PdSe2 in Pa-3, cubic
functional: PBEsol
cell parameter a: 6.151 Å
calculated density: 7.545 g/cc
mean distance to the closest neighbouring atom: 2.490 Å
average distance from Pd to its 6 nearest neighbors: 2.571 Å
experiment: PdSe2 (distorted pyrite-type orthorhombic, Pbca): density = 6.77 g/cm³

Mg3HgS4 in Cmmm, orthorhombic
functional: r²SCAN
cell parameter a: 7.493 Å
unit-cell edge length b: 10.61 Å
lattice constant c: 3.748 Å
calculated density: 4.479 g/cc
mean distance to the closest neighbouring atom: 2.617 Å

NbW2Mo9 in Immm, orthorhombic
functional: r²SCAN
cell parameter a: 4.478 Å
unit-cell edge length b: 8.946 Å
lattice constant c: 9.497 Å
calculated density: 11.56 g/cc
mean distance to the closest neighbouring atom: 2.722 Å
shortest W nearest-neighbour distance: 2.730 Å

Fe4SbAs in Imma, orthorhombic
functional: r²SCAN
cell parameter a: 5.569 Å
unit-cell edge length b: 5.570 Å
lattice constant c: 11.82 Å
calculated density: 7.614 g/cc
mean distance to the closest neighbouring atom: 2.507 Å